Calculated properties

Within r2SCAN+rVV10, single-layer WSe2 capped with one WSSe layer (Se-W-S, S outermost) in AbA-CbC stacking order (sites lettered from the bottom, anions in capitals, strained to a common lattice) (remark: not checked against measurements) is found to have a stacking energy relative to AbA BaB of 24.51 meV per unit cell, a vdW gap d_vdW (atomic plane to atomic plane) of 3.408 Å, a potential step (top vacuum minus bottom vacuum) of -696.7 mV, a wavenumber of the rigid-layer shear mode of 9.4 cm-1, a layer-breathing mode (LBM) frequency for rigid layers of 23.7 cm-1 and a bottom-to-top interlayer electron transfer Δn of -0.25 ×10¹² cm⁻².